Computed values

r2SCAN run on K₂Au₃ (No. 71), under biaxial strain of +3.6% in the (001) plane, other dimensions fixed finished: DOS within ~0.2 eV of EF = 0.202 states/eV per atom, strain energy Es = 26.22 meV/atom, mean in-plane stress (negative in compression) = 3.834 GPa
PBEsol run on 211 MAX phase vanadium aluminium carbide, uniaxially strained by +1% along [0001] finished: DOS within ~0.2 eV of EF = 0.554 states/eV per atom, strain energy Es = 1.105 meV/atom, uniaxial stress (tension positive) = 2.866 GPa
LDA run on InPbSe (No. 166) (remark: doubtful: it relaxed to a cell whose proportions differ from the given one's by over 8%) finished: DOS within ~0.2 eV of EF = 0.183 states/eV per atom
LDA run on CuCdS₂ (No. 115), 6 GPa finished: DOS within ~0.2 eV of EF = 0.684 states/eV per atom, ⟨vF⟩ = 3.362 10⁵ m/s
MS2 run on 1T-vanadium(IV) sulfide (No. 164), with the lattice vectors of VSe₂ finished: DOS within ~0.2 eV of EF = 0.405 states/eV per atom, ⟨vF⟩ = 1.543 10⁵ m/s, spin polarisation in the vicinity of the Fermi level = 92.97 %, maximum atom-resolved spin moment = 1.135 μB
PBE run on MnFe₂Si (No. 225), uniaxially strained by -2% along [111] finished: DOS within ~0.2 eV of EF = 0.994 states/eV per atom, ⟨vF⟩ = 1.321 10⁵ m/s, spin polarisation in the vicinity of the Fermi level = 98.56 %, maximum atom-resolved spin moment = 2.399 μB
r2SCAN run on Ag₂AuBi (No. 216) finished: DOS within ~0.2 eV of EF = 0.474 states/eV per atom, ⟨vF⟩ = 6.518 10⁵ m/s
PBE run on fcc Ir (Fm-3m) finished: DOS within ~0.2 eV of EF = 0.942 states/eV per atom, ⟨vF⟩ = 7.738 10⁵ m/s